DFT results

4H-SiC (P63mc) with Bi on 0.781% of the Si sites (3.8×10²⁰ cm⁻³) (periodic array of neutral dopants, site beside 4 C (quasi-cubic), at the undoped r2SCAN lattice, site symmetry 3m, no spin-orbit coupling) was studied in TASK on r2SCAN geometries (remark: not checked against measurements; another form is close in energy, and other methods may prefer it), where its theoretical majority-spin in-gap impurity band centroid above the valence band edge equals 2.62 eV, its theoretical bottom of the majority-spin impurity band in the band gap, measured from the valence band maximum equals 2.38 eV, its theoretical in-gap IB maximum, E_max − Ev (majority spin) equals 2.74 eV, its occupancy of the majority-spin in-gap impurity band equals 91 %, its degree of localisation on Bi of the majority-spin impurity band in the gap equals 31 % and its contribution of the atoms neighboring Bi to the majority-spin in-gap impurity band equals 40 %.

Within LAK on r2SCAN geometries, GaAlAs2 (P-4m2) with C on 6.25% of the Ga sites (6.8×10²⁰ cm⁻³) (ordered alloy, periodic array of neutral dopants, at the undoped r2SCAN lattice, no spin-orbit coupling) (remark: not checked against measurements) is found to have a theoretical majority-spin in-gap impurity band centroid above the valence band edge of 1.19 eV, a theoretical bottom of the majority-spin impurity band in the band gap, measured from the valence band maximum of 0.73 eV, a theoretical in-gap IB maximum, E_max − Ev (majority spin) of 1.32 eV, an occupancy of the majority-spin in-gap impurity band of 89 %, a degree of localisation on C of the majority-spin impurity band in the gap of 21 % and a contribution of the atoms neighboring C to the majority-spin in-gap impurity band of 37 %.

V-substituted InGaZnO₄ (R3m, 11.1% of the Zn sublattice, 1.4×10²¹ cm⁻³) (crystal with Ga and Zn in separate layers, periodic array of neutral dopants, at the undoped r2SCAN lattice, no spin-orbit coupling) was studied in TASK on r2SCAN geometries (remark: not checked against measurements), where its theoretical majority-spin in-gap impurity band centroid above the valence band edge equals 2.25 eV, its theoretical bottom of the majority-spin impurity band in the band gap, measured from the valence band maximum equals 2.24 eV, its theoretical in-gap IB maximum, E_max − Ev (majority spin) equals 2.26 eV, its occupancy of the majority-spin in-gap impurity band equals 100 %, its degree of localisation on V of the majority-spin impurity band in the gap equals 84 % and its contribution of the atoms neighboring V to the majority-spin in-gap impurity band equals 10 %.

Within TASK on r2SCAN geometries, InGaZnO4 (R3m) with Re on 11.1% of the In sites (1.4×10²¹ cm⁻³) (crystal with Ga and Zn in separate layers, periodic array of neutral dopants, at the undoped r2SCAN lattice, no spin-orbit coupling) (remark: not checked against measurements) is found to have a theoretical majority-spin in-gap impurity band centroid above the valence band edge of 0.77 eV, a theoretical bottom of the majority-spin impurity band in the band gap, measured from the valence band maximum of 0.60 eV, a theoretical in-gap IB maximum, E_max − Ev (majority spin) of 0.87 eV, an occupancy of the majority-spin in-gap impurity band of 100 %, a degree of localisation on Re of the majority-spin impurity band in the gap of 65 % and a contribution of the atoms neighboring Re to the majority-spin in-gap impurity band of 19 %.